r2SCAN predicts that a dilute V solute in ZnTi4N3 (P63/mmc) has a vanadium heat of solution of -0.16 eV, a heat of solution of vanadium at its solubility limit of 0.18 eV and a V(cell with one V solute) − V(pristine cell) of -3.2 Å^3.